Computed values

Formula; Space group; Case; Functional; Remark; Result
gallium aluminum antimonide GaAl2Sb3; P2; neutral point defect V_Ga, 24 atoms per supercell; r²SCAN; -; "mean outward relaxation of the nearest neighbours around the defect -0.092 Å; largest host-atom relaxation distance 0.177 Å"
BiTeO4; P1; -; rev-vdW-DF2; -; "calculated largest gap near E_F 2.562 eV; calculated occupied-unoccupied gap 2.562 eV"
intermetallic Ir4Rh5(100) surface; I4/mmm; thickness t = 8.1 Å; HSE06; -; work function φ 4.36 eV
osmium thallium oxide OsTlO3; R-3; (11-20) facet, thickness t = 10.7 Å; HSE12s+SOC; -; calculated band-gap energy 0.22 eV
intermetallic BaNi3; P63/mmc; point defect Sr_Ba, 1 out of 8; HSEsol; -; DOS within ~0.4 eV of E_F 0.527 states/eV per atom
intermetallic Ta4V3; C2/m; -; GGA-PBEsol; -; DOS within ~0.4 eV of E_F 1.498 states/eV per atom
magnesium tantalum aluminum boride Mg2TaAlB8; P6/mmm; neutral point defect V_Al, 48 atoms per supercell; r²SCAN; -; DOS within ~0.4 eV of E_F 0.190 states/eV per atom
ordered Ge0.75Si0.25; Pmc21; -; MS2; -; "calculated largest gap near E_F 0.485 eV; calculated occupied-unoccupied gap 0.485 eV"
intermetallic Ag6Cu5Al; Amm2; -; r²SCAN; -; DOS within ~0.4 eV of E_F 0.301 states/eV per atom
La2Ir4Ge3Si; C222; point defect Ga_Ge (4-fold site), 1 out of 9; TPSS; -; DOS within ~0.4 eV of E_F 0.549 states/eV per atom
TlCl; Fm-3m; (001) surface, 19.0 Å film; LAK; -; IP 5.85 eV
InAu2SbBi2; -; (11-20)-cut slab, around 9 Å in thickness, indices relative to the ordered structure's axes, outermost In exchanged for Ag; SG4; -; work function φ 4.08 eV
zinc metagermanate (ZnGeO3); Pnma; point defect Cu_Ge, 1 out of 8; r2SCAN+rVV10; -; substitution energy 5.11 eV
Ti3MoC2N2; C2; -; r²SCAN; -; "a-axis lattice constant 6.055 Å; b-axis length 8.655 Å; c lattice constant 4.271 Å; crystallographic density D_x 6.094 g/cm³; avg. NN distance r_NN 2.106 Å; average nearest-neighbor distance around Ti (CN = 6) 2.145 Å"
magnesium zinc oxide MgZn2O3; Amm2; neutral point defect Mg_Zn (site 4 of 4), 24-atom cell, chemical potentials of the pure elements; r2SCAN+rVV10; -; formation enthalpy -2.66 eV
KCO2H; Cmcm; (010) surface, 10.2 Å film; HSE06; -; IP 7.30 eV
intermetallic YScAgCu(110) surface; P4mm; thickness t = 7.2 Å; vdW-DF-cx; doubtful: it includes the strain energy of another functional's geometry; E_surf 1.48 J m⁻²
Mn2Ge; I4/mmm; (001) surface, 12.3 Å film; r²SCAN; doubtful; work function φ 4.32 eV
indium telluride In3Te; R-3m; -; GGA-PBEsol; -; V/N 28.4 A^3/atom
intermetallic La4Ga2Al; R-3m; point defect Sn_Ga, 1 out of 8; r2SCAN+rVV10; -; substitution energy -0.52 eV
B2 ScZn; Pm-3m; Ga substituting for Zn, 1 in 16; r2SCAN+D3(BJ)-ATM; -; DOS within ~0.4 eV of E_F 0.723 states/eV per atom
cesium palladium chloride CsPdCl3; Ibam; (110) facet, thickness t = 8.3 Å; r²SCAN; -; electron affinity χ 4.30 eV
RbTlLaInO4; P2/m; -; HSE06; -; V/N 17.5 A^3/atom
intermetallic AgCu2Al3In; Amm2; -; r²SCAN; -; average nearest-neighbor distance around In (CN = 12) 2.911 Å
elpasolite Rb2NaVF6; -; neutral point defect Na_i, 30-atom cell, chemical potentials of the pure elements; AM05; doubtful: it includes the strain energy of another functional's geometry; formation enthalpy 0.95 eV
tantalum niobium germanide TaNb2Ge6; C222; (001) facet, thickness t = 13.5 Å; HSE06; -; work function φ 4.33 eV
B20 CoSi; P213; Ti substituting for Co, 1 in 16; OFR2; doubtful: the moment doesn't fit the electron count, so bands are partly filled on this k-mesh; "M_tot per cell 2.408 μ_B; maximum site-projected spin moment 0.588 μ_B"
cesium magnesium bromide Cs2MgBr4; I4/mmm; (100) facet, thickness t = 10.7 Å; LDA; -; calculated band-gap energy 3.45 eV
ordered Hf0.5Zr0.5S2; Cm; -; GGA-PBEsol; doubtful: it includes the strain energy of another functional's geometry; formation enthalpy -1.71 eV per atom
alpha-UO3; P-3m1; (10-10) surface, 13.0 Å film; r2SCAN+D3(BJ); -; electron affinity χ 5.60 eV
Mn9Si2Ge; P-3m1; -; vdW-DF-C09; doubtful: it includes the strain energy of another functional's geometry; mixing enthalpy with respect to Pm-3m Mn3Ge and Pm-3m Mn3Si 52.05 meV atom⁻¹
MgZn3Si2O8; C2; neutral point defect V_Si, 28 atoms per supercell; r2SCANh; -; "calculated occupied-unoccupied gap 2.268 eV; M_tot per cell 4 μ_B; maximum site-projected spin moment 0.751 μ_B"